Calculated properties

compound  space group  case  theory  result
SnSe  -  sheet  PET-OMAD-S (machine-learned potential)  mean in-plane Young's modulus of the sheet 37.55 N/m
Li2NbBiO6  R3, rhombohedral  -  PBE0@PBE  theoretical band gap 3.50 eV
SrGeTeSe6  P312, trigonal  -  SevenNet-0 (machine-learned potential)  elastic constant C11 43.07 GPa; elastic constant C12 42.23 GPa; elastic constant C13 23.16 GPa; elastic constant C33 32.50 GPa; elastic constant C44 5.54 GPa
Heusler FeCo2In  -  uniaxial strain ∥ [111]: -2%  PBEsol  mean Fermi velocity 5.673 10⁵ m/s; largest spin moment on one atom 2.784 μB; energy relative to the unstrained cell 4.474 meV/atom; uniaxial stress, positive in tension -5.725 GPa
CdZnSi2O6  R3, rhombohedral  uniaxial strain ∥ [1-100]: -3%  PBEsol  volume 9.7 Å³/atom
Cs2Sn4Cl5Br5  Cm, monoclinic  -  HSE06@PBE  theoretical smallest direct gap 3.892 eV
Cd3HgS4  P3m1  -  PBEsol  formation energy -0.51 eV/atom
Ba2NbZrO6  P4/mmm, tetragonal  -  SevenNet-0 (machine-learned potential)  shear modulus (Hill average) 74.81 GPa; Young's modulus (Hill average) 192.6 GPa; elastic constant C11 271.8 GPa; elastic constant C12 88.28 GPa; elastic constant C13 90.32 GPa; elastic constant C33 276.8 GPa
KLaZr2O6  P4/mmm, tetragonal  -  PBEsol  volume 13.9 Å³/atom
IrCo5  Amm2, orthorhombic  at 6 gigapascals  PBE  volume 11.3 Å³/atom
Al3PAs2  P3m1  +1% biaxial strain in the (0001) plane  GFN1-xTB (tight binding)  volume 21.8 Å³/atom
KLaRu2O6  I-42m, tetragonal  biaxially strained by +1.5% in the (001) plane  HSE06  net magnetic moment 0.40 μB/atom
WHfSe4  Pmn2_1, orthorhombic  -  LDA  volume 21.2 Å³/atom
AsSbSe2Te  -  2D sheet  MACE-MPA-0 (machine-learned potential)  mean in-plane Young's modulus of the sheet 34.41 N/m
MoVN2  Pmm2, orthorhombic  -  PET-OMat-S (machine-learned potential)  bulk modulus 356 GPa
GaInAsSb  R3m  -  PBE  lowest optical phonon at the zone centre (negative if imaginary) 42.66 cm⁻¹